Calculated properties

Crystal & Case & Method & Wiberg bond order (WBO) of the silicon–silicon bond to the leaving group & Intrinsic atomic orbital partial charge on the central silicon atom [e] & IAO partial charge of the leaving silicon atom [e] \\
\hline
the first transition state in the aqueous oxidation of the Si-Si bond of SiH(SiH3)2-SiH3 (a cluster model of silicon) by H2O2 & 6 further explicit waters, etchant at 1 mol/L, multistep oxidation; at this point: Si-O forms and 2 H transfers & ωB97M-V/SMD//B3LYP-D4 & 0.95 & -0.02 & 0.52 \\
second saddle point on the aqueous HO$_2$⁻ oxidation pathway of the Si-Si bond of SiF$_3$-SiH(SiH$_3$)$_2$, a silicon cluster model & 3 further explicit waters, etchant at 1 mol/L, multistep oxidation; at this point: Si-O forms, Si-Si breaks, O-O breaks and H transfer & ωB97M-V/SMD//B3LYP-D4 & 0.56 & 1.82 & -0.04 \\